{"compound": "interstitial H in amorphous InGaZnO4 (cooled at 270 K/ps)", "system": "168-atom sample no. 6", "method": "HISS", "remark": "a learned potential made the glass; the activation energy is too high, to judge by measurements", "long-range migration barrier from the deepest site (charge +1) [eV]": 1.55}
{"compound": "gaseous tfac", "system": "name: the neutral radical of the trifluoroacetylacetonato ligand", "method": "PBE0-D3(BJ)//ωB97X-D3(BJ)", "remark": "not checked against measurements", "vertical ionization energy [eV]": 10.11, "adiabatic ionization energy (the cation is rearranged) [eV]": 8.91, "vertical electron affinity [eV]": 3.12, "anion vertical detachment energy [eV]": 3.66}
{"compound": "gas-phase dissociative electron attachment e⁻ + BMe2Cl → BMeCl + CH3⁻", "method": "PBE0-D3(BJ)//ωB97X-D3(BJ)", "remark": "not checked against measurements", "thermochemical threshold energy at 0 K [eV]": 4.43}
{"compound": "YIr2Si2", "space_group": "I4/mmm", "method": "RPBE + Boltzmann transport", "remark": "the same calculation in r2SCAN missed its lab check", "electron mean free path at 295 K, as ρλ over the phonon-limited resistivity (along a) [nm]": 7.65, "electron mean free path at 295 K, as ρλ over the phonon-limited resistivity (along c) [nm]": 9.86, "current-weighted electron mean free path at 295 K (along a) [nm]": 9.32, "current-weighted electron mean free path at 295 K (along c) [nm]": 10.8}
{"compound": "N adsorbed on Al(111)", "system": "N areal density 2.0 nm⁻², minimum-energy site", "method": "r²SCAN+rVV10 on rescaled rev-vdW-DF2 geometries", "remark": "the same calculation in rev-vdW-DF2 missed its lab check on pure metals", "adsorption energy (N taken from gaseous NH3 minus 3/2 H2, negative if exothermic) [eV]": -0.27}
{"compound": "a free-standing (11-20) film of 3 cation layers cut from wurtzite (P63mc) ZnO", "system": "bare", "method": "r²SCAN+rVV10", "remark": "the same calculation in HSE06 missed its lab check; the k-mesh can miss a band edge", "ionisation energy (from the bulk band edge, mean of both faces) [eV]": 5.91}
{"compound": "Er-substituted wurtzite AlN (16.7% cation-site substitution)", "system": "σ = 0, monodomain, single SQS configuration, Al₄₀Er₈N₄₈", "method": "PBEsol", "remark": "not checked against measurements", "piezoelectric constant e33 [C/m²]": 1.89, "piezoelectric constant e31 [C/m²]": -0.74, "piezoelectric constant e15 [C/m²]": -0.37, "piezoelectric constant e31,f of a clamped film [C/m²]": -1.58}
{"compound": "β-Si3N4(0001) with 6.0 NH2 and 6.0 NH per nm²", "system": "etch step (*N)2(*NH)SiF + PF5(g) → (*N)2SiF2···*NH(PF4) (PF5 adding across the Si-N back bond (to *NH)), 1.50 nm² cell", "method": "RPBE//r²SCAN+rVV10", "remark": "r2SCAN+rVV10 missed its lab check on barriers; a higher saddle may lie on the way; other bonds change too; the saddle covers only a later part of the step; the saddle covers only part of the step", "reverse barrier [eV]": 0.17}
{"compound": "reactant complex (RC) for WCl₅ + HN(CH₃)₂ → W(N(CH₃)₂)Cl₄ + HCl (protolysis, gas phase)", "system": "multiplicity: doublet", "method": "ωB97X-D3(BJ)", "W-Cl distance (bond that the reaction breaks) [Å]": 2.30, "W-Cl Mayer bond order (bond that the reaction breaks)": 1.08, "H-N distance (bond that the reaction breaks) [Å]": 1.02, "H-N Mayer bond order (bond that the reaction breaks)": 0.94, "W-N distance (bond that the reaction forms) [Å]": 2.30, "W-N Mayer bond order (bond that the reaction forms)": 0.45}
{"compound": "α-cristobalite SiO₂(101) at a hydroxyl coverage of 4.9 nm⁻² (one OH per silanol Si)", "system": "reaction O-SiH3* + H → O-SiH2* + H2 (hydrogen abstraction by a radical; following O-H* + SiH3(NiPr2) → O-SiH3* + HNiPr2; the grafted Si is bonded to one O of the surface), 1.63 nm² supercell", "method": "HSE06-D3(BJ)//r²SCAN+rVV10", "lowest unoccupied level of the slab (after the step, with any gaseous product gone, relative to vacuum) [eV]": -3.05}
{"compound": "amorphous In-Ga oxide (In:Ga = 1:1)", "system": "In atom (neighbours O at 2.07, 2.12, 2.16, 2.22, 2.42 and 2.48 Å; nearest metal Ga at 3.01 Å; 2.65 Å from the defect) at an O vacancy (charge +2; the missing O was bonded to 2 In and 1 Ga; nearest metals Ga at 2.5 Å, In at 2.5 Å, In at 2.6 Å, Ga at 2.7 Å and In at 3.4 Å)", "method": "HSE06 ΔSCF on r²SCAN geometries", "remark": "not checked against measurements; a learned potential made the glass; without the cell's charged background, about 0.2 eV higher per unit of positive charge", "core-level In 3d binding-energy shift (relative to its element's mean in the defect-free film) [eV]": 0.43}
{"compound": "rearranged form of fluorinated β-Ga2O3(010), with terminal F and bridging F, after replacing 2.9 O per nm² by 2 F each", "system": "1.37 nm² surface cell", "method": "rev-vdW-DF2//r²SCAN+rVV10", "remark": "a rebuilt layer, which a real surface needn't reach", "shift of the vacuum level from the unmodified surface (against the potential deep in the slab) [eV]": -0.05}
{"compound": "neutral Rh atom interacting with a neutral Lu atom in vacuum", "system": "lowest-lying state found, unrestricted orbitals", "method": "scalar-relativistic r²SCAN", "net number of unpaired spins (0.35 Å apart)": 0.00, "net number of unpaired spins (0.4 Å apart)": 2, "net number of unpaired spins (0.45 Å apart)": 2, "net number of unpaired spins (0.5 Å apart)": 2, "net number of unpaired spins (0.6 Å apart)": 2, "net number of unpaired spins (0.7 Å apart)": 2}
{"compound": "Co", "space_group": "P63/mmc", "system": "free-standing 0.85 nm diameter [0001] nanowire, 22 atoms per repeat", "method": "PBEsol", "remark": "a lower magnetic state may have been missed", "largest atomic magnetic moment [μB]": 1.91, "lowest atomic magnetic moment (negative if opposed to the largest) [μB]": 1.61, "net sum of the atomic magnetic moments (per 22-atom cell) [μB]": 38.94}
{"compound": "amorphous oxide of In and Ga in the atomic ratio 3:1", "system": "O atom (bonded to 2 In and 1 Ga; 2.53 Å from the defect) at an O vacancy holding two H (charge 0; as two H on metals; the missing O was bonded to 1 In and 2 Ga; nearest metals Ga at 1.9 Å, Ga at 2.0 Å, In at 2.3 Å, In at 3.2 Å and Ga at 3.2 Å)", "method": "LAK on r²SCAN geometries", "remark": "such values missed their lab check; a learned potential made the glass", "quadrupole coupling C_Q of ¹⁷O [MHz]": 4.82}
{"compound": "gas-phase dissociation VO(OiPr)2⁺ → V(OiPr)2 + O⁺", "method": "ωB97M-V//ωB97X-D3(BJ)", "remark": "not checked against measurements", "dissociation energy at 0 K [eV]": 11.61}